Calculations on the etch step *AlCl + *OH + HCl(g) → *AlCl-Cl + H2O(g) (HCl turning OH into H2O) on chlorinated α-Al2O3(0001), with 5.1 terminal Cl and 5.1 bridging OH per nm² (1.37 nm² cell) with RPBE//r2SCAN+rVV10 (remark: not checked against measurements; includes a rearrangement after desorption; the product is barely a minimum) yield an energy to desorb the gaseous product of -0.60 eV.
With ωB97M-V/SMD//B3LYP-D4, we obtain for the combined attack of HF and H3O⁺ in water that cleaves the Zr–N bond of the oxidized zirconium nitride surface model Zr(OH)3-NHZr(OH)3 (3 further explicit waters, etchant at 1 mol/L, its parts already together, a path on which the metal first binds the new group) (remark: this method missed its lab check; rough, as its top isn't a saddle; the metal has fewer neighbors than in many solids, so may react far more easily than its film; the metal may hold too few waters; ωB97M-V's barriers on metals are below measured ones; forms with a further bridge, which can be much lower, were left out) an overall free-energy barrier ΔG‡ (25 °C, largest climb from the reactants or any earlier minimum) of 58.2 kJ/mol and a per-bond log10 TST rate (rate in s⁻¹) for 1 M preassociated etchant at T = 25 °C of 2.6.
With r2SCAN+rVV10, we obtain for one HCl molecule in amorphous hydrogenated silicon with 10 at.% hydrogen content (simulated as H12Si108) (at one cell's bottleneck, in a ring of 16 Si atoms, centred 1.29 Å from the nearest atom of the undisturbed glass, closest contact H to H 1.34 Å) (remark: a learned potential made the glass; for the intact gas, which may also react with the glass) a hopping distance for the barrier crossing of 5.7 Å, a net displacement of the most displaced host atom in the barrier-crossing event of 0.4 Å, an ETS − E(shallower site) for that single hop at coarser settings of 1.59 eV and a single-hop migration barrier from the deeper site (coarser settings) of 1.84 eV.
With RPBE//rev-vdW-DF2, we obtain for the reaction CH2CH(C)O* + O* → CHCH(C)O* + OH* on Mo(111) (remark: not checked against measurements) a surface reaction energy ΔE, each adsorbate in its own cell of -0.01 eV.
With ωB97M-V/SMD//B3LYP-D4, we obtain for the aqueous cleavage of the Si-Ge bond of SiH(GeH3)F-GeH3 (a cluster model of SiGe) by water (3 further explicit waters, in pure water, associative path) (remark: this method missed its lab check; the change with temperature is unreliable; ωB97M-V's barriers for Ge and SiGe are far above those from measured etch rates) an overall free-energy barrier ΔG‡ (80 °C, largest climb from the reactants or any earlier minimum) of 80.7 kJ/mol, a base-10 logarithm of the per-bond Eyring rate (s⁻¹) in neat water at 80 °C of 0.9, an overall free-energy barrier ΔG‡ (160 °C, largest climb from the reactants or any earlier minimum) of 93.6 kJ/mol and a base-10 logarithm of the per-bond Eyring rate (s⁻¹) in neat water at 160 °C of 1.7.
With detailed balance with unit sticking on RPBE//rev-vdW-DF2, we obtain for TiF4 adsorbed on Si/Ti-terminated Ti5Si3(0001) (remark: the same calculation in rev-vdW-DF2 missed its lab check on binding energies; the program warned about an electronic state) a desorption rate constant at 200 °C, log10(k/s⁻¹) of 5.9, a desorption rate constant at 300 °C, log10(k/s⁻¹) of 7.8 and a desorption rate constant at 400 °C, log10(k/s⁻¹) of 9.1.
Calculations on the copper-carbon pair (Cu_i–C_Si) in alpha-quartz O2Si (charge +1, C2 symmetry) with HSE06 at r2SCAN's lattice (remark: the structure may be metastable in r2SCAN) yield an average C–O bond length over 2 bonds to the defect C of 1.353 Å.
With CCSD(T)//ωB97X-D3(BJ), we obtain for gas-phase negative ion formation via e⁻ + GeOBr2 → GeBr2⁻ + O (remark: not checked against measurements) a thermodynamic threshold energy at 0 K of 1.87 eV.
Calculations on a shorted capacitor of tetragonal (P4mm) PbTiO3 (001) between SrO-ended SrRuO3(001) electrodes (25 cation planes thick, ending in TiO2, cubic perovskite SrRuO3 strained to fit the film, abrupt single-domain model) with TASK on r2SCAN+rVV10 geometries (remark: the same calculation in r2SCAN+rVV10 missed its lab check; sensitive to spin; carriers spilled into the film in r2SCAN+rVV10, so barriers and fields reflect a pinned band edge, not the interface; includes any change in the interface's bonding) yield a Φn(P away from electrode) − Φn(P toward electrode) of 2.33 eV.
With r2SCAN-D4//ωB97X-D3(BJ), we obtain for the gas-phase dissociative ionization e⁻ + Hf(NEtMe)2 → Hf(NEtMe)⁺ + NEtMe + 2 e⁻ (remark: not checked against measurements) a thermodynamic threshold energy at 0 K of 9.32 eV.
Calculations on the hydrogen-arsenic pair (H_i–As_N) in GaN (charge -1, atom: Ga with 1 H at 1.61 Å, 3 N at 1.99 to 2.00 Å and 1 As at 2.30 Å, 1.6 Å from the defect) with HSE06 ΔSCF on r2SCAN geometries (remark: such values missed their lab check, which had only other elements) yield a ΔEB(Ga 2p) relative to the perfect crystal of -1.12 eV.
Calculations on CH3NH* → CH3* + NH* on Si-terminated RhSi(011) (MnP-type, b < a < c) with RPBE//rev-vdW-DF2 (remark: not checked against measurements) yield a surface reaction energy ΔE, each adsorbate in its own cell of 0.60 eV.
Calculations on the gas-phase reaction Zr(NHtBu)(OMe)3 → Zr(OMe)3 + NHtBu with a collision-limit estimate on ωB97M-V//PBE0-D3(BJ) (remark: not checked against measurements) yield an upper-bound log10 k(p→∞) at 200 °C, with k in s⁻¹ of -22.4, an upper-bound log10 k(p→∞) at 300 °C, with k in s⁻¹ of -14.8 and an upper-bound log10 k(p→∞) at 400 °C, with k in s⁻¹ of -9.5.
Calculations on the second transition state in the aqueous cleavage of the Si-Si bond of SiH2(OH)-Si(SiH3)2GeH3 (a cluster model of SiGe) by F⁻ (3 further explicit waters, etchant at 1 mol/L, associative path; at this point: Si-Si breaks) with B3LYP-D4/C-PCM (remark: the vibrations don't confirm a saddle) yield a Si–Si(leaving group) distance of 2.628 Å.
Calculations on 2H-phase MoTe2 (P63/mmc) with 12.5% substitution of Nb for Mo (dopant density 1.6×10²¹ cm⁻³) (bulk layered crystal, periodic array of neutral dopants, at the undoped r2SCAN+rVV10 lattice, no spin-orbit coupling) with r2SCAN on r2SCAN+rVV10 geometries (remark: not checked against measurements) yield an energy of the conduction valley at K relative to the band edge (undoped host) of 0.139 eV, a change on doping in the energy of the conduction valley at K relative to the band edge of 0.031 eV, a depth of the valence valley at K below the valence band edge (undoped host) of 0.071 eV and a change on doping in the depth of the valence valley at K below the valence band edge of -0.047 eV.
Calculations on a hydroxyl's O at interstitial H (charge -1; with two electrons trapped on metals) in amorphous Ga-Zn oxide (Ga:Zn = 2:1) with HSE06 on r2SCAN geometries (remark: such values missed their lab check; a learned potential made the glass; most sites include a lasting rearrangement of the glass; most sites are probably less stable than at charge +1) yield a mean magnitude of the ¹⁷O quadrupolar coupling constant C_Q over 6 sites of 5.12 MHz, a smallest absolute ¹⁷O quadrupole coupling constant C_Q among 6 sites of 2.81 MHz, a maximum absolute nuclear quadrupole coupling constant C_Q of oxygen-17 among 6 sites of 7.11 MHz and a 1σ spread in the magnitude of C_Q(¹⁷O) across 6 sites of 1.63 MHz.